DFT results

When the (001) surface of IrPTe (space group P213) (6.0 Å film) is calculated with DFT (PBEsol), the surface energy per unit area is 1.21 J/m^2.

We ran r2SCAN meta-GGA on the aluminum orthovanadate (110) surface (space group #63) (13.6 Å film) and found that its surface energy per unit area is 1.54 J/m^2.

We ran DFT (PBEsol) on the AuCu2Sn4 (0001) surface (space group #166) (8.9 Å film) and found that its surface energy per unit area is 0.80 J/m^2.

We ran HSE06 hybrid DFT on the Au4CsRb3 (10-10) surface (space group #166) (8.3 Å film) and found that its surface energy per unit area is 0.16 J/m^2.

When the Co3Mo2Si4 (010) surface (space group #44) (11.6 Å film) is calculated with MACE-MPA-0 (machine-learned potential), the surface energy per unit area is 2.17 J/m^2.

When the (001) surface of RbO4I (space group I41/a) (12.9 Å film) is calculated with BLYP (remark: doubtful: it includes the strain energy of another functional's geometry), the surface energy per unit area is 0.07 J/m^2.

When the (11-20) surface of VPdS2 (space group P-6m2) (6.1 Å film) is calculated with HSE06 hybrid DFT (remark: doubtful: it includes the strain energy of another functional's geometry), the surface energy per unit area is 1.07 J/m^2.

We ran HSE06 hybrid DFT on the (010) surface of Y4N2S2Se (space group C2/m) (7.6 Å film) and found that its surface energy per unit area is 1.14 J/m^2.

When the AgC2Rb (110) surface (space group #123) (15.8 Å film) is calculated with r2SCAN meta-GGA, the surface energy per unit area is 0.16 J/m^2.

We ran DFT-LDA on the AuCuHfZn (110) surface (space group #216) (6.7 Å film) (remark: doubtful: it includes the strain energy of another functional's geometry) and found that its surface energy per unit area is 2.19 J/m^2.

When the thallous carbonate (001) surface (space group #12) (12.8 Å film) is calculated with HSE06 hybrid DFT, the surface energy per unit area is 0.10 J/m^2.

When the CoTeY3 (110) surface (space group #11) (3.5 Å film) is calculated with DFT (PBEsol), the surface energy per unit area is 1.10 J/m^2.

When the MgPdSr (100) surface (space group #62) (15.0 Å film) is calculated with r2SCAN+D3(BJ)-ATM, the surface energy per unit area is 1.03 J/m^2.

When the Ag3Pd4 (001) surface (space group #139) (14.0 Å film) is calculated with HSE06 hybrid DFT (remark: doubtful: it includes the strain energy of another functional's geometry), the surface energy per unit area is 0.86 J/m^2.

When the cotunnite lead dichloride (001) surface (10.0 Å film) is calculated with PET-OMAD-S (machine-learned potential), the surface energy per unit area is 0.29 J/m^2.

We ran DFT (PBEsol) on the Ca3Mg4Sc (110) surface (space group #123) (13.4 Å film) and found that its surface energy per unit area is 0.74 J/m^2.